First-principles data

- AlLa2Si in Pmc21: vdW-DF3-opt2 calculated electronic band gap 0.00 eV